Relaxed structures from a DFT study of interstitial Mn in InAl7N8 (Cm)

They can include metastable forms and reference structures, such as a clean host or a free molecule. Learned potentials proposed many of the starting structures, and made any amorphous part.

A periodic cell (Al28In4MnN32, charge +2, atomic moments summing to 4.7 μB), relaxed in DD-RSH-CAM with forces of up to 0.14 eV/Å left:
65
Lattice="-5.0701 6.3149 5.4776 5.0701 6.3149 -5.4776 -5.1002 6.3149 -5.4806" pbc="T T T"
Al -0.121 11.127 -8.106
N -0.68 9.46 -7.44
Al -2.583 9.46 -7.28
Al -2.504 12.664 -7.286
N -0.588 12.675 -7.258
N 1.964 6.343 -5.475
In 0.043 9.46 -5.468
N 2.144 9.46 -5.475
N -2.937 12.629 -5.472
In -5.043 12.658 -5.48
Al 0.047 6.333 -5.434
Al -5.081 9.46 -5.433
N -3.129 9.46 -5.446
N -2.677 15.775 -5.43
Al -2.508 7.874 -4.557
Al -2.508 11.046 -4.556
Al -2.293 14.099 -4.554
N -0.635 7.773 -4.483
Al 2.587 7.903 -4.522
N -5.713 7.968 -4.491
N -5.713 10.953 -4.492
N -0.635 11.147 -4.483
N -5.796 14.318 -4.437
N -5.796 17.232 -4.437
Mn -4.148 15.775 -4.08
N -3.181 4.683 -2.77
Al -5.073 7.895 -2.761
N -3.18 7.855 -2.764
Al -5.072 11.025 -2.761
N -3.179 11.064 -2.764
N -3.181 14.236 -2.77
Al 0.053 4.751 -2.669
N 1.953 4.757 -2.662
Al 0.001 7.866 -2.738
N 1.924 7.888 -2.711
Al 0.001 11.054 -2.738
Al -5.192 14.107 -2.628
N -5.692 9.46 -2.007
Al -2.61 9.46 -2.007
N -0.685 6.311 -1.949
N -0.683 9.46 -1.91
N -0.685 12.609 -1.949
Al -2.432 3.145 -1.791
N -0.534 3.145 -1.812
Al -2.566 6.298 -1.845
Al -7.595 9.46 -1.831
Al -7.574 12.57 -1.809
N -5.658 12.56 -1.78
Al -2.566 12.621 -1.845
Al -0.972 9.46 -0.106
Al -5.023 6.272 0.043
N -3.107 6.261 0.002
In -5.081 9.461 -0.03
N -2.859 9.46 -0.026
In -10.113 12.578 -0.002
N -8.007 12.606 0.006
Al -7.363 11.135 0.923
Al -2.483 4.702 0.955
N -5.527 7.74 1.039
Al -2.618 7.787 1.009
Al -2.618 11.132 1.009
N -5.527 11.18 1.039
N -3.146 4.717 2.766
N -3.117 7.848 2.816
Al -5.017 7.854 2.808

A periodic cell (Al28In4MnN32, charge +1), relaxed in DD-RSH-CAM:
65
Lattice="-5.0701 6.3149 5.4776 5.0701 6.3149 -5.4776 -5.1002 6.3149 -5.4806" pbc="T T T"
Al -0.085 11.204 -8.089
N -0.654 9.472 -7.454
Al -2.576 9.473 -7.297
Al -2.524 12.659 -7.277
Al -2.595 15.787 -7.297
N -0.607 12.718 -7.23
In -5.06 6.315 -5.468
N -2.96 6.317 -5.454
In 0.034 9.472 -5.472
In -5.06 12.629 -5.469
N -2.96 12.628 -5.455
N -3.145 15.787 -5.457
Al 0.01 6.288 -5.399
N 1.966 6.306 -5.433
Al -5.078 9.473 -5.421
N -3.117 9.472 -5.445
N 2.137 9.472 -5.445
N -0.637 7.773 -4.481
Al -2.514 7.889 -4.521
Al 2.574 7.898 -4.505
N -5.72 8.002 -4.454
N -5.721 10.943 -4.454
Al -2.515 11.055 -4.521
N -0.637 11.171 -4.482
Al -2.488 14.175 -4.523
N -5.686 14.337 -4.436
N -5.686 17.237 -4.437
Mn -4.295 15.787 -3.626
N -3.168 4.736 -2.684
Al 0.022 4.751 -2.696
N 1.95 4.758 -2.695
Al -5.078 7.941 -2.715
N -3.168 7.906 -2.713
Al 0.005 7.858 -2.747
N 1.913 7.883 -2.704
Al -5.078 11.003 -2.715
N -3.168 11.039 -2.713
Al 0.005 11.085 -2.748
N -3.168 14.208 -2.684
Al -5.154 14.055 -2.611
N -0.683 6.317 -1.944
N -5.778 9.472 -1.934
N -0.599 9.472 -1.904
N -0.682 12.627 -1.944
Al -2.442 3.157 -1.768
N -0.538 3.157 -1.789
Al -2.568 6.324 -1.812
Al -2.51 9.473 -1.848
N -5.677 12.541 -1.752
Al -7.593 12.6 -1.799
Al -2.567 12.62 -1.813
Al -0.104 9.472 -0.139
N -3.104 6.323 0.045
In -5.033 9.472 0.01
N -2.907 9.472 0.008
Al -5.061 6.341 0.079
Al -2.497 4.731 0.973
N -5.695 7.799 1.044
Al -2.489 7.902 0.974
Al -2.489 11.043 0.973
Al -7.558 11.084 0.955
N -5.694 11.145 1.045
N -3.157 4.747 2.774
Al -5.048 7.879 2.781
N -3.119 7.872 2.783

A periodic cell (Al28In4MnN32, atomic moments summing to 3.1 μB), relaxed in DD-RSH-CAM with forces of up to 0.13 eV/Å left:
65
Lattice="-5.0701 6.3149 5.4776 5.0701 6.3149 -5.4776 -5.1002 6.3149 -5.4806" pbc="T T T"
Al 0 11.059 -8.275
Al -2.343 9.444 -7.504
N -0.524 9.444 -7.544
Al 2.461 9.444 -7.386
Al -2.527 12.58 -7.282
N -0.614 12.57 -7.272
Al -2.649 15.759 -7.265
N -2.975 6.306 -5.454
N -2.602 9.443 -5.5
In -0.109 9.442 -5.5
N -2.975 12.583 -5.454
Al -0.063 12.622 -5.456
N 2.146 9.444 -5.424
N -3.184 15.759 -5.431
Al -2.459 7.852 -4.521
Al -2.459 11.035 -4.521
N -5.731 14.239 -4.531
Al -2.563 14.173 -4.539
N -5.731 17.279 -4.531
N -0.556 7.724 -4.427
Al 2.278 7.713 -4.414
N -0.556 11.163 -4.428
N -6.056 7.814 -4.258
N -6.056 11.073 -4.258
N 1.937 4.721 -2.767
Al -0.055 4.767 -2.762
Al -5.071 14.144 -2.798
N -3.197 4.726 -2.741
Al -5.151 7.865 -2.669
N -3.222 7.885 -2.748
Al -5.151 11.022 -2.67
N -3.223 11.002 -2.749
N -3.197 14.162 -2.741
N 1.81 7.833 -2.599
Al -0.065 7.85 -2.649
Al -0.066 11.037 -2.649
N -0.743 3.129 -2
N -0.765 6.289 -1.945
N -5.822 9.444 -1.92
N -0.765 12.599 -1.946
Al -2.635 6.297 -1.841
Al -2.547 9.444 -1.847
N -0.642 9.444 -1.806
Al -7.597 12.623 -1.805
N -5.684 12.632 -1.794
Al -2.635 12.59 -1.841
Mn 0.786 3.127 -0.857
In 0.009 0.129 -0.011
In 0.009 6.129 -0.01
N -3.221 6.339 -0.011
In -5.071 9.445 0.028
N -2.967 9.444 -0.014
Al -0.032 9.444 0.034
N -3.22 12.549 -0.011
Al -5.133 12.58 0.022
Al -1.031 3.129 0.427
Al -2.505 7.862 0.897
Al -7.633 11.031 0.938
Al -2.504 11.025 0.896
N -5.763 7.75 0.984
N -5.763 11.139 0.985
Al -2.792 4.86 1.063
Al -5.125 7.806 2.714
N -3.134 7.852 2.711
N -3.261 4.74 2.878

A periodic cell (Al28In4MnN32, charge -1, atomic moments summing to 2.6 μB), relaxed in DD-RSH-CAM with forces of up to 0.17 eV/Å left:
65
Lattice="-5.0701 6.3149 5.4776 5.0701 6.3149 -5.4776 -5.1002 6.3149 -5.4806" pbc="T T T"
Al 0.005 11.071 -8.308
N -0.517 9.444 -7.585
Al -2.327 9.445 -7.527
Al 2.477 9.444 -7.386
Al -2.523 12.587 -7.277
N -0.606 12.56 -7.267
Al -2.652 15.759 -7.247
N -2.582 9.444 -5.531
In -0.108 9.443 -5.533
N -2.916 6.277 -5.447
N 2.147 9.444 -5.43
N -2.918 12.61 -5.447
Al -0.075 12.615 -5.45
N -3.18 15.759 -5.415
N -5.702 14.193 -4.571
N -5.702 17.325 -4.57
Al -2.466 7.849 -4.537
Al -2.466 11.038 -4.537
Al -2.545 14.178 -4.531
N -0.551 7.744 -4.432
Al 2.242 7.724 -4.403
N -0.551 11.143 -4.432
N -6.126 7.813 -4.173
N -6.127 11.074 -4.173
N 1.954 4.723 -2.776
N -3.239 7.895 -2.754
N -3.239 10.993 -2.755
Al -5.065 14.132 -2.831
N -3.198 4.724 -2.74
Al -0.059 4.783 -2.742
N -3.198 14.164 -2.74
N 1.782 7.839 -2.578
Al -5.164 7.867 -2.642
Al -0.085 7.858 -2.642
Al -5.164 11.021 -2.641
Al -0.086 11.029 -2.642
N -0.745 3.128 -2.084
N -0.806 6.315 -1.971
N -0.806 12.572 -1.971
N -5.819 9.444 -1.871
Al -2.651 6.301 -1.848
Al -2.554 9.444 -1.848
N -0.657 9.444 -1.804
Al -7.593 12.616 -1.799
N -5.676 12.644 -1.789
Al -2.65 12.587 -1.847
Mn 0.774 3.126 -0.873
In 0.041 5.983 -0.05
In 0.042 0.274 -0.05
N -3.233 6.333 -0.014
N -2.943 9.444 -0.009
Al -0.03 9.444 0.033
Al -5.146 12.587 0.029
N -3.233 12.555 -0.014
In -5.045 9.444 0.071
Al -1.011 3.129 0.496
Al -2.476 7.842 0.883
Al -7.615 11.025 0.947
Al -2.475 11.046 0.882
N -5.742 7.744 0.993
N -5.742 11.144 0.994
Al -2.829 4.849 1.074
Al -5.129 7.789 2.735
N -3.116 7.85 2.702
N -3.289 4.735 2.9

A periodic cell (Al28In4MnN32, charge -2, atomic moments summing to 3.1 μB), relaxed in DD-RSH-CAM with forces of up to 0.17 eV/Å left:
65
Lattice="-5.0701 6.3149 5.4776 5.0701 6.3149 -5.4776 -5.1002 6.3149 -5.4806" pbc="T T T"
Al 0.002 11.075 -8.333
N -0.529 9.444 -7.612
Al -2.346 9.444 -7.537
Al 2.478 9.444 -7.379
Al -2.514 12.592 -7.279
N -0.596 12.557 -7.27
Al -2.655 15.759 -7.24
In -5.014 6.71 -5.568
In -0.125 9.444 -5.556
In -5.014 12.178 -5.568
N -2.568 9.444 -5.545
Al -5.12 15.759 -5.452
N 2.121 9.444 -5.429
N -2.846 12.641 -5.445
Al -0.098 12.624 -5.442
N -3.167 15.758 -5.409
Al -2.475 7.842 -4.555
Al -2.474 11.046 -4.554
N -5.671 14.164 -4.605
N -5.671 17.353 -4.605
Al -2.522 14.187 -4.52
Al 2.196 7.718 -4.394
N -0.541 7.752 -4.435
N -0.541 11.136 -4.434
N -6.188 7.808 -4.13
N -6.187 11.079 -4.131
Al -5.068 14.128 -2.856
N 1.985 4.734 -2.804
N -3.252 7.898 -2.766
N -3.253 10.99 -2.765
N -3.202 4.717 -2.739
Al -0.037 4.786 -2.704
N -3.203 14.171 -2.739
N 1.757 7.84 -2.559
Al -5.176 7.868 -2.639
Al -0.104 7.858 -2.635
Al -5.177 11.02 -2.639
Al -0.104 11.03 -2.634
N -0.749 3.13 -2.077
N -0.836 6.327 -1.985
N -0.836 12.56 -1.985
Al -2.664 6.301 -1.851
Al -2.557 9.444 -1.86
Al -2.665 12.587 -1.851
N -5.816 9.444 -1.847
N -0.664 9.444 -1.808
Al -7.584 12.611 -1.801
N -5.666 12.646 -1.793
Mn 0.743 3.129 -0.82
N -3.25 6.334 -0.021
N -2.916 9.444 -0.018
N -7.915 12.561 0.032
Al -5.168 12.578 0.035
N -3.25 12.553 -0.022
In -5.015 9.443 0.089
Al -1.058 3.128 0.547
Al -2.443 7.826 0.861
Al -2.443 11.062 0.861
N -5.717 7.757 1.023
Al -7.592 11.014 0.957
N -5.716 11.13 1.023
Al -2.873 4.855 1.083
N -3.085 7.84 2.674
Al -5.107 7.787 2.774
N -3.312 4.734 2.919

A periodic cell (Al28In4MnN32, atomic moments summing to 1.4 μB), relaxed in DD-RSH-CAM with forces of up to 0.10 eV/Å left:
65
Lattice="-5.0701 6.3149 5.4776 5.0701 6.3149 -5.4776 -5.1002 6.3149 -5.4806" pbc="T T T"
Al -0.109 11.144 -8.078
N -0.734 9.472 -7.395
Al -2.604 15.789 -7.374
Al -2.614 9.473 -7.257
Al -2.526 12.676 -7.272
N -0.623 12.706 -7.241
N -3.239 15.797 -5.654
In -5.043 6.293 -5.457
In 0.057 9.472 -5.466
N 2.158 9.472 -5.461
In -5.043 12.652 -5.458
N -2.947 6.293 -5.437
Al 0.01 6.3 -5.415
N 1.965 6.285 -5.424
Al -5.087 9.473 -5.414
N -3.145 9.472 -5.413
N -2.947 12.653 -5.437
N -0.639 7.776 -4.484
Al -2.515 7.879 -4.511
Al 2.579 7.884 -4.536
N -5.717 7.991 -4.461
N -5.717 10.955 -4.461
Al -2.516 11.066 -4.512
N -0.639 11.169 -4.485
Al -2.459 14.249 -4.501
N -5.681 14.354 -4.431
N -5.681 17.221 -4.431
Mn -4.006 15.785 -3.657
Al 0 7.862 -2.752
N 1.909 7.873 -2.753
Al 0 11.082 -2.753
Al 0.025 4.756 -2.696
N 1.946 4.762 -2.678
Al -5.083 7.924 -2.719
N -3.176 7.91 -2.707
Al -5.083 11.021 -2.719
N -3.176 11.034 -2.707
N -3.235 4.794 -2.588
Al -5.181 14.114 -2.599
N -3.236 14.148 -2.585
N -5.774 9.473 -1.954
N -0.682 6.323 -1.937
N -0.628 9.473 -1.916
N -0.681 12.622 -1.937
Al -2.42 3.158 -1.824
N -0.512 3.158 -1.783
Al -2.577 6.338 -1.797
Al -2.521 9.472 -1.848
Al -7.596 12.585 -1.794
N -5.694 12.553 -1.762
Al -2.577 12.605 -1.795
Al -0.1 9.474 -0.144
In -5.045 9.472 0.004
N -2.914 9.473 0.015
Al -5.059 6.329 0.061
N -3.104 6.345 0.052
Al -2.491 4.746 0.941
N -5.665 7.781 1.036
Al -2.491 7.908 0.988
Al -7.532 11.008 0.97
Al -2.491 11.038 0.989
N -5.667 11.163 1.035
N -3.162 4.759 2.723
Al -5.045 7.875 2.781
N -3.124 7.868 2.8

A periodic cell (Al28In4MnN32, charge -3, atomic moments summing to 2 μB), relaxed in DD-RSH-CAM:
65
Lattice="-5.0701 6.3149 5.4776 5.0701 6.3149 -5.4776 -5.1002 6.3149 -5.4806" pbc="T T T"
N -1.508 11.977 -9.122
Al -0.015 11.256 -8.118
N -0.924 9.583 -7.663
Al -2.378 12.521 -7.494
Al -2.521 15.72 -7.414
Al -2.763 9.486 -7.339
Al 2.496 9.413 -7.237
N -0.387 12.799 -7.071
Al -4.825 15.737 -5.734
In 0.074 9.391 -5.619
In -4.991 12.628 -5.562
N -2.954 15.663 -5.564
N -3.174 9.455 -5.469
N -2.891 12.567 -5.545
N 2.243 9.396 -5.362
Al -2.489 11.005 -4.573
Al -2.465 14.115 -4.57
Al 2.698 7.717 -4.505
N -0.733 7.774 -4.518
N -5.591 7.941 -4.54
Al -2.603 7.868 -4.549
N -5.685 10.965 -4.512
N -0.609 11.079 -4.495
N -5.726 14.305 -4.527
Mn -6.212 16.297 -4.196
Al 0.004 7.804 -2.834
Al -5.033 7.901 -2.764
Al -5.06 11.049 -2.777
N -3.175 14.192 -2.792
Al -0.26 4.711 -2.695
N 1.923 7.83 -2.748
N -3.141 7.933 -2.703
N -3.151 11.012 -2.747
Al -0.007 11.03 -2.738
Al -5.09 14.288 -2.733
N -3.112 4.733 -2.643
N 1.54 4.695 -2.581
N -0.767 6.34 -1.96
N -0.529 9.37 -1.978
N -5.723 9.486 -2.026
N -0.742 12.593 -1.967
N -5.723 12.623 -1.907
Al -2.617 12.611 -1.859
N -0.676 3.089 -1.801
Al -2.62 6.345 -1.781
Al -2.435 9.475 -1.807
Al -7.635 12.603 -1.824
Al -5.243 12.663 -0.059
N -3.34 12.677 -0.091
Al -0.029 3.122 0.017
In -5.104 9.432 -0.032
N -2.952 9.488 0.046
N -8.071 12.603 -0.008
Al -5.015 6.297 0.149
N -3.085 6.278 0.094
In -0.108 12.184 0.091
Al -7.713 11.011 0.941
Al -2.463 4.687 0.965
Al -2.528 7.853 0.972
N -5.785 11.143 0.963
N -5.679 7.77 1.064
Al -2.97 11.258 1.078
N -3.149 4.711 2.759
Al -5.123 7.84 2.816
N -3.215 7.834 2.771

A periodic cell (Al28In4MnN32, charge +5), relaxed in DD-RSH-CAM with forces of up to 0.36 eV/Å left:
65
Lattice="-5.0701 6.3149 5.4776 5.0701 6.3149 -5.4776 -5.1002 6.3149 -5.4806" pbc="T T T"
In -0.029 12.602 -10.908
Al -0.033 11.027 -8.194
N -0.744 9.49 -7.391
Al -2.633 9.461 -7.282
Al -2.48 12.598 -7.255
N -0.576 12.637 -7.29
Al -2.575 15.744 -7.262
N -3.29 9.336 -5.499
In 0.065 9.347 -5.524
Al -0.072 6.293 -5.357
N 2.155 9.483 -5.419
Al -5.135 15.806 -5.384
N -3.186 15.82 -5.443
N 1.868 6.31 -5.346
N -2.917 12.546 -5.259
Al -3.477 10.864 -4.571
N -5.805 7.95 -4.457
Al -2.57 7.878 -4.51
N -5.508 10.921 -4.465
Al -2.696 14.341 -4.483
N -0.688 7.801 -4.421
Al 2.514 7.87 -4.431
N -0.527 11.171 -4.409
N -5.727 14.341 -4.412
N -5.789 17.256 -4.449
Mn -1.552 12.195 -3.833
N -3.052 11.132 -2.763
N -3.201 4.722 -2.697
Al -0.006 4.734 -2.696
Al -5.084 7.919 -2.742
N -3.183 7.933 -2.702
Al 0.007 7.859 -2.696
Al -5.121 14.239 -2.676
N -3.203 14.23 -2.661
N 1.897 4.748 -2.638
N 1.912 7.849 -2.62
Al -5.183 11.061 -2.607
Al 0.175 10.954 -2.465
N -0.794 12.578 -2.062
N -0.697 6.3 -1.968
Al -2.573 6.315 -1.878
N -5.765 9.456 -1.918
N -0.62 3.122 -1.845
Al -2.512 3.187 -1.817
Al -2.465 9.45 -1.797
N -0.56 9.437 -1.755
N -5.641 12.645 -1.757
Al -7.562 12.656 -1.787
Al -2.743 12.701 -1.642
Al -4.886 6.444 -0.151
Al -0.144 3.009 -0.039
N -3.043 6.315 0.039
In -0.092 6.42 -0.041
In -5.088 9.468 0.04
N -2.995 9.461 0.029
N -8.075 12.615 0.008
Al -2.455 4.722 0.976
Al -2.502 7.927 0.997
Al -2.559 11.035 1.023
Al -7.633 11.064 0.984
N -5.839 7.595 1.073
N -5.761 11.118 1.054
N -3.069 4.74 2.785
Al -5.042 7.895 2.791
N -3.169 7.863 2.77

A periodic cell (Al28In4MnN32, charge +7), relaxed in DD-RSH-CAM with forces of up to 0.14 eV/Å left:
65
Lattice="-5.0701 6.3149 5.4776 5.0701 6.3149 -5.4776 -5.1002 6.3149 -5.4806" pbc="T T T"
Al 0.152 11.265 -8.244
N -0.665 9.456 -7.468
Al -2.496 12.61 -7.306
N -0.589 12.626 -7.28
Al -2.638 15.773 -7.322
Al -3.501 9.457 -7.118
N -2.993 6.308 -5.474
Al -0.052 6.326 -5.462
N 1.89 6.362 -5.503
N 2.173 9.458 -5.483
N -2.992 12.607 -5.473
Al -0.049 12.591 -5.459
Al -5.05 15.775 -5.497
N -3.152 15.772 -5.468
In 0.059 9.457 -5.363
Al -5.247 9.458 -5.253
N -3.298 9.458 -5.324
Al -2.514 14.203 -4.573
N -0.688 7.779 -4.487
Al -2.589 7.888 -4.509
Al 2.51 7.859 -4.521
Al -2.586 11.027 -4.507
N -0.687 11.137 -4.486
N -5.78 7.917 -4.41
N -5.781 10.998 -4.411
N -5.844 14.416 -4.368
N -5.843 17.132 -4.367
Mn -6.696 15.775 -3.211
N 2.015 4.614 -2.763
Al -0.078 4.796 -2.784
Al -4.917 13.967 -2.768
N -3.098 4.7 -2.738
N 1.91 7.845 -2.722
Al -5.108 7.904 -2.686
N -3.166 7.886 -2.691
Al -0.035 7.865 -2.735
Al -5.105 11.011 -2.689
N -3.167 11.028 -2.69
Al -0.031 11.053 -2.734
N -3.097 14.217 -2.739
N -5.788 9.458 -1.954
N -0.675 6.316 -1.939
N -0.677 12.601 -1.94
Al -2.454 3.143 -1.834
N -0.402 3.144 -1.785
Al -2.568 6.307 -1.836
Al -2.515 9.457 -1.843
N -0.556 9.458 -1.809
Al -7.565 12.62 -1.83
N -5.66 12.604 -1.806
Al -2.57 12.609 -1.837
N -3.178 6.239 -0.025
In 0.003 6.298 -0.004
In -5.085 9.458 -0.022
N -2.935 9.459 0.044
In 0.003 12.617 -0.006
Al -2.664 7.762 0.819
Al -2.669 11.155 0.821
Al -7.586 11.026 0.905
Al -2.558 4.741 0.958
N -5.704 7.758 0.973
N -5.706 11.16 0.971
Al -5.146 7.805 2.695
N -3.055 7.988 2.712
N -3.162 4.756 2.757

A periodic cell (Al28In4MnN32, charge +5, atomic moments summing to 3.8 μB), relaxed in DD-RSH-CAM with forces of up to 0.11 eV/Å left:
65
Lattice="-5.0701 6.3149 5.4776 5.0701 6.3149 -5.4776 -5.1002 6.3149 -5.4806" pbc="T T T"
Al 0.158 11.117 -8.181
N -0.43 9.443 -7.568
Al -2.487 12.592 -7.281
N -0.585 12.582 -7.292
Al -2.603 15.758 -7.309
Al -3.497 9.443 -7.118
In -5.091 6.307 -5.47
N -2.999 6.298 -5.456
Al -0.069 6.325 -5.468
N 1.871 6.381 -5.508
In -0.263 9.444 -5.512
N 2.161 9.442 -5.479
In -5.092 12.577 -5.471
N -3 12.587 -5.456
Al -0.068 12.561 -5.468
Al -5.039 15.757 -5.512
N -3.146 15.757 -5.453
N -3.257 9.442 -5.316
Al -5.208 9.442 -5.229
Al -2.503 14.171 -4.569
Al -2.581 7.844 -4.455
N -0.678 7.762 -4.456
Al 2.484 7.833 -4.462
Al -2.582 11.042 -4.455
N -0.679 11.125 -4.455
N -5.824 7.927 -4.414
N -5.825 10.958 -4.414
N -5.833 14.352 -4.391
N -5.834 17.163 -4.39
Mn -6.807 15.758 -3.431
Al -0.08 4.805 -2.774
N 1.959 4.639 -2.749
N -3.055 4.702 -2.744
N 1.894 7.821 -2.684
Al -5.108 7.883 -2.675
N -3.189 7.881 -2.656
Al 0.001 7.869 -2.712
Al -5.108 11.002 -2.675
N -3.189 11.004 -2.656
Al 0 11.016 -2.711
Al -4.912 14.083 -2.704
N -3.055 14.183 -2.744
Al -2.448 3.127 -1.886
N -0.685 6.318 -1.93
N -5.792 9.442 -1.941
N -0.685 12.567 -1.93
N -0.398 3.127 -1.766
Al -2.561 6.292 -1.843
Al -2.472 9.442 -1.813
N -0.571 9.442 -1.8
Al -7.557 12.608 -1.803
N -5.655 12.618 -1.815
Al -2.561 12.593 -1.843
N -3.198 6.19 -0.031
In -5.074 9.444 -0.008
N -2.915 9.443 0.129
Al -2.694 7.686 0.82
Al -2.694 11.199 0.82
Al -7.573 11.028 0.909
Al -2.587 4.737 1.016
N -5.697 7.735 0.974
N -5.697 11.152 0.975
Al -5.15 7.765 2.703
N -3.111 7.931 2.729
N -3.176 4.75 2.793

A periodic cell (Al28In4MnN32, charge +7, atomic moments summing to 3.8 μB), relaxed in DD-RSH-CAM with forces of up to 0.12 eV/Å left:
65
Lattice="-5.0701 6.3149 5.4776 5.0701 6.3149 -5.4776 -5.1002 6.3149 -5.4806" pbc="T T T"
Al 0.035 11.074 -8.173
N -0.779 9.417 -7.506
N -0.626 12.598 -7.338
Al -2.507 12.654 -7.313
Al -2.79 9.528 -7.075
Al -4.901 15.853 -5.626
In 4.982 6.304 -5.457
N -2.939 6.359 -5.465
Al 0.016 6.353 -5.494
N 1.927 6.401 -5.488
In 0.031 9.477 -5.503
N 2.105 9.452 -5.472
Al -0.162 12.482 -5.535
In -5.019 12.566 -5.501
N -3.032 15.8 -5.458
Al -5.157 9.491 -5.376
N -2.91 12.635 -5.446
N -3.225 9.493 -5.325
Al 2.548 7.925 -4.492
N -0.713 11.073 -4.459
Al -2.455 14.198 -4.532
N -0.734 7.755 -4.425
N -5.713 7.979 -4.427
Al -2.644 7.956 -4.409
N -5.77 10.987 -4.435
Al -2.572 11.047 -4.431
N -5.458 14.422 -4.405
N -5.815 17.123 -4.449
N -3.17 4.709 -2.708
N 1.931 4.71 -2.725
Al -0.022 4.784 -2.683
Al -5.076 7.898 -2.673
Al 0.015 7.88 -2.668
N 1.904 7.879 -2.716
Al -5.063 11.021 -2.718
Al 0.026 11.054 -2.745
N -3.043 14.223 -2.722
N -3.182 7.912 -2.621
N -3.159 11.024 -2.626
Al -4.893 14.116 -2.574
N -5.775 9.474 -1.986
N -0.704 6.339 -1.915
Al -7.645 9.487 -1.89
Al -7.533 12.625 -1.898
N -0.633 12.617 -1.946
Al -2.456 3.18 -1.804
N -0.535 3.188 -1.775
Al -2.599 6.307 -1.801
Al -2.457 9.452 -1.776
N -0.549 9.481 -1.823
N -5.639 12.62 -1.797
Al -2.538 12.61 -1.834
In -5.202 9.607 -0.054
N -3.274 6.176 -0.032
N -2.935 9.422 0.165
Al -3.481 7.716 0.866
Al -2.701 11.229 0.916
Al -2.542 4.738 0.959
N -5.486 7.776 0.994
Al -7.616 11.043 1.01
N -5.739 11.286 1.041
Mn -1.683 9.238 1.745
N -3.065 7.963 2.712
N -3.154 4.777 2.759
Al -5.144 7.921 2.849

A periodic cell (Al28In4MnN32, charge +3, atomic moments summing to 2 μB), relaxed in DD-RSH-CAM with forces of up to 0.13 eV/Å left:
65
Lattice="-5.0701 6.3149 5.4776 5.0701 6.3149 -5.4776 -5.1002 6.3149 -5.4806" pbc="T T T"
Al -0.105 11.22 -8.094
N -0.585 9.46 -7.553
Al -2.561 9.46 -7.323
Al -2.513 12.671 -7.285
Al -2.617 15.774 -7.268
N -0.597 12.714 -7.238
N 1.98 6.32 -5.468
N -3.097 9.46 -5.482
In 0.051 9.46 -5.505
N 2.146 9.46 -5.472
In -5.035 12.626 -5.498
N -2.941 12.624 -5.474
Al 0.039 6.3 -5.42
Al -5.067 9.46 -5.441
N -3.014 15.775 -5.308
Al -2.503 7.877 -4.565
Al -2.503 11.042 -4.565
N -0.627 7.771 -4.513
Al 2.586 7.905 -4.514
N -5.712 7.978 -4.482
N -5.712 10.942 -4.481
N -0.627 11.148 -4.514
Al -2.367 14.116 -4.548
N -5.677 14.342 -4.436
N -5.677 17.208 -4.436
Mn -4.272 15.775 -3.849
N -3.215 4.645 -2.782
N -3.189 7.868 -2.763
Al 0 7.857 -2.766
N -3.189 11.052 -2.763
Al 0 11.063 -2.767
N -3.216 14.275 -2.782
Al 0.054 4.741 -2.692
N 1.978 4.757 -2.693
Al -5.094 7.929 -2.743
N 1.91 7.885 -2.703
Al -5.094 10.991 -2.743
Al -5.175 14.015 -2.617
N -0.693 6.301 -1.967
Al -2.569 9.46 -2.004
N -0.692 12.618 -1.967
N -5.775 9.46 -1.934
N -0.657 9.46 -1.949
Al -2.415 3.145 -1.776
N -0.524 3.145 -1.814
Al -2.569 6.315 -1.844
N -5.667 12.52 -1.761
Al -7.582 12.564 -1.807
Al -2.569 12.606 -1.844
Al -0.812 9.46 -0.145
N -3.09 6.285 0.01
In -4.991 9.459 -0.017
N -2.778 9.46 -0.031
In -10.105 12.609 -0.021
N -8.011 12.61 0.004
Al -5.031 6.305 0.057
Al -7.437 11.118 0.929
Al -2.485 4.7 0.964
N -5.59 7.776 1.03
Al -2.542 7.814 0.994
N -5.59 11.143 1.03
Al -2.542 11.106 0.993
N -3.159 4.72 2.775
N -3.092 7.849 2.785
Al -5.016 7.864 2.786

A periodic cell (Al28In4MnN32, charge +1, atomic moments summing to 3.8 μB), relaxed in DD-RSH-CAM with forces of up to 0.16 eV/Å left:
65
Lattice="-5.0701 6.3149 5.4776 5.0701 6.3149 -5.4776 -5.1002 6.3149 -5.4806" pbc="T T T"
Al -0.125 11.154 -8.098
N -0.712 9.471 -7.418
Al -2.61 9.472 -7.276
Al -2.527 12.655 -7.284
Al -2.585 15.787 -7.326
N -0.611 12.697 -7.244
In -5.062 6.31 -5.467
N -2.963 6.331 -5.461
In 0.031 9.472 -5.466
In -5.062 12.635 -5.467
N -2.963 12.615 -5.461
N -3.113 15.79 -5.526
Al 0.013 6.303 -5.413
N 1.954 6.308 -5.431
Al -5.068 9.472 -5.4
N -3.132 9.473 -5.423
N 2.136 9.472 -5.414
Al -2.46 14.144 -4.552
N -0.641 7.773 -4.479
Al -2.516 7.893 -4.516
Al 2.572 7.888 -4.498
N -5.723 7.996 -4.456
N -5.723 10.949 -4.456
Al -2.516 11.052 -4.516
N -0.641 11.171 -4.479
N -5.726 14.33 -4.448
N -5.727 17.244 -4.449
Mn -4.04 15.787 -3.633
Al 0.02 4.761 -2.696
N 1.938 4.756 -2.692
Al -5.079 7.927 -2.719
N -3.172 7.905 -2.713
Al 0.006 7.863 -2.747
N 1.912 7.878 -2.713
Al -5.079 11.017 -2.719
N -3.172 11.039 -2.712
Al 0.006 11.082 -2.747
N -3.138 4.758 -2.644
Al -5.196 14.103 -2.618
N -3.14 14.185 -2.64
N -5.767 9.472 -1.956
N -0.678 6.325 -1.942
Al -2.524 9.472 -1.857
N -0.614 9.472 -1.908
N -0.678 12.619 -1.942
N -0.512 3.157 -1.777
Al -2.562 6.34 -1.801
Al -7.598 12.604 -1.806
N -5.682 12.56 -1.765
Al -2.562 12.604 -1.8
Al -2.383 3.157 -1.693
Al -0.197 9.473 -0.127
N -3.116 6.321 0.046
In -5.044 9.472 -0.007
N -2.912 9.472 0.005
Al -5.058 6.327 0.065
Al -7.527 11.118 0.923
Al -2.499 4.742 0.979
N -5.68 7.793 1.035
Al -2.519 7.893 0.973
Al -2.519 11.051 0.973
N -5.678 11.152 1.035
N -3.158 4.752 2.764
Al -5.05 7.869 2.782
N -3.132 7.873 2.785
